Sr2MnPt3As4 in P-4m2 / DFT (r2SCAN) / Drude plasma energy ħΩ_p 3.49 eV / root mean square (RMS) electron velocity on the Fermi surface 5.73 ×10⁵ m/s / electrical resistivity times electron MFP 25.7 ×10⁻¹⁶ Ω m² / minimum unscreened plasma frequency 2.06 eV / largest principal value of ωp 4.02 eV / ρλ along the most favorable axis 19.8 ×10⁻¹⁶ Ω m²